When a film of WC(10-10) [P-6m2] on SrHfO₃(010) [Pnma] is calculated with r2SCAN+rVV10, the shortest interfacial contact distance is 2.26 Å and the interface dipole potential step ΔV is 1.34 eV.
When the Cs₂Se₃(010) [Cmc2₁]/PbTiO₃(100) [P4mm] interface is calculated with r2SCAN+rVV10 with HSE06 band edges, the valence band offset Ev(film) − Ev(substrate) is 0.78 eV and the conduction band offset Ec(film) − Ec(substrate) is -0.44 eV.
We ran r2SCAN+rVV10 with HSE06 band edges on the BaTiO₃(11-20) [R3m]/Cu₂ZnGeSe₄(001) [I-42m] interface and found that its valence band offset Ev(film) − Ev(substrate) is -2.53 eV and its conduction band offset Ec(film) − Ec(substrate) is 0.34 eV.
When olivine-structured Mg₂SiO₄(100) with a Ni(111) overlayer is calculated with r2SCAN+rVV10 with HSE06 band edges, the electron Schottky barrier is 3.76 eV.
When I4/mmm SrGa4(101) on Immm K2PtS2(011) is calculated with r2SCAN+rVV10 with HSE06 band edges (remark: this method failed a lab check: a barrier's change between two metals on one substrate), the electron Schottky barrier is 0.53 eV and the hole Schottky barrier is 1.88 eV.
When the SiC(110) [F-43m]/YScO₃(100) [Pnma] interface is calculated with r2SCAN+rVV10 with HSE06 band edges, the valence band offset Ev(film) − Ev(substrate) is 2.69 eV and the conduction band offset Ec(film) − Ec(substrate) is -1.39 eV.
When the Sb/InP(110) metal-semiconductor junction is calculated with DFT-r2SCAN, the interface energy E_int is 0.66 J m⁻².
When amorphous Mg0.9B0.1O0.76N0.19 on Ge is calculated with DFT-r2SCAN (remark: a learned potential made the glass; this method failed its lab check), the density of the dielectric is 2.680 g/cc and the electronic contribution to the insulator's dielectric constant is 3.116.
When the Si₁₋ₓGeₓ (x = 0.625)/Si₁₋ₓGeₓ (x = 0.15625) heterojunction on Si₀.₅Ge₀.₅(110) is calculated with HSE06 + SOC, the conduction band offset Ec(second layer) − Ec(first layer) is -0.262 eV, the valence band offset Ev(first layer) − Ev(second layer) is 0.345 eV, the theoretical bandgap of the first layer is 0.902 eV and the theoretical bandgap of the second layer is 0.984 eV.
When the P(010) [Cmce]/AgCd₂GaS₄(100) [Pmn2₁] interface is calculated with r2SCAN+rVV10 with HSE06 band edges, the valence band offset Ev(film) − Ev(substrate) is 1.55 eV and the conduction band offset Ec(film) − Ec(substrate) is -0.28 eV.
When Mo8P5 on AlN(10-10) is calculated with r2SCAN with HSE06 band edges (remark: this method failed its lab check), the electron Schottky barrier is 2.38 eV and the hole Schottky barrier is 3.23 eV.
When the ScPt₃/BP(001) metal-semiconductor junction is calculated with r2SCAN with HSE06 band edges (remark: this method failed its lab check), the electron Schottky barrier is 1.04 eV and the hole Schottky barrier is 0.90 eV.
When HfO₂(001) (baddeleyite type) with a Ni(001) overlayer is calculated with r2SCAN+rVV10, the interlayer distance at the interface is 1.50 Å.
We ran r2SCAN with HSE06 band edges on the α-FeSi₂/GaP(001) metal-semiconductor junction (remark: this method failed a lab check: a barrier's change between two contacts on one III–V crystal; this method failed a lab check: a barrier's change between two nitrides or other such compounds on Si or Ge) and found that its electron Schottky barrier is 1.01 eV and its hole Schottky barrier is 1.23 eV.
When ZrRh3 on 3C-SiC(110) is calculated with DFT-r2SCAN, the interface energy E_int is 1.52 J m⁻².
When a-ZrO₂ with a crystalline MoRu metal gate is calculated with DFT-r2SCAN (remark: a learned potential made the glass; this method failed its lab check), the effective work function (EWF) is 4.098 eV.